| Compound | System | Functional | Remark | Initial-state Ga 1s core-level binding energy shift relative to the Ga average in the defect-free film [eV] | Ga 1s binding energy shift without final-state effects, relative to the same atom in the absence of the defect [eV] |
|---|---|---|---|---|---|
| InGaZnO<sub>4</sub> in a low-density amorphous state at 5.53 g/cm³ | Ga atom (bonded to 4 O; 3.43 Å from the defect) at interstitial H (charge -1; as H on metal; nearest metals Ga at 1.7 Å, Ga at 2.0 Å, Zn at 2.9 Å, Ga at 2.9 Å and Ga at 3.4 Å) | DFT (r2SCAN) | not checked against measurements; a learned potential made the glass; usually not the lowest form at this charge; includes a lasting rearrangement of the glass; without the cell's charged background, about 0.2 eV higher per unit of positive charge; with the core hole its sign may differ | 0.16 | -0.10 |
| amorphous Ga<sub>2</sub>O<sub>3</sub> | Ga atom (bonded to 4 O; to 5 O without the defect; 3.02 Å from the defect) at an O vacancy holding one H (charge +1; as H on metal; the missing O was bonded to 3 Ga; nearest metals Ga at 1.7 Å, Ga at 1.8 Å, Ga at 2.4 Å, Ga at 3.0 Å and Ga at 3.1 Å) | DFT (r2SCAN) | not checked against measurements; a learned potential made the glass; includes a lasting rearrangement of the glass; without the cell's charged background, about 0.2 eV higher per unit of positive charge; with the core hole its sign may differ | 0.33 | 0.40 |